HSE06 run on rutile GeO₂ (P4₂/mnm), silicon at the germanium position complexed with an oxygen-site vacancy, charge +1, spin 1/2, about C2v symmetry, nucleus: Ge with 5 O at 1.83 to 1.90 Å, with the most spin, mean of 2 alike (remark: this charge is never the stable one; the isotropic part lacks core polarization) finished: germanium-73 hyperfine tensor eigenvalue closest to zero = -205 MHz, ⁷³Ge principal hyperfine coupling constant of intermediate magnitude = -205 MHz, ⁷³Ge principal hyperfine coupling constant (largest in magnitude) = -227 MHz